First-principles data

| Crystal | Symmetry | System | Theory | Remark | Lu 4d XPS chemical shift vs. Lu on the Hf site (q = -1) [eV] | Initial-state contribution to the Lu 4d core-level shift relative to substitutional Lu on the Hf site in charge state -1 [eV] | Final-state contribution to the Lu 4d core-level shift relative to Lu on the Hf site in charge state -1 [eV] |
|---|---|---|---|---|---|---|---|
| monoclinic hafnium oxide | P21/c | vacancy–Lu defect pair (V_O–Lu_Hf), charge -1, on the O site with 4 Hf at 2.14 to 2.25 Å, atom: Lu with 6 O at 2.14 to 2.29 Å, part of the defect | r²SCAN ΔSCF | such values missed their lab check, which had only other elements | -0.16 | 0.10 | -0.26 |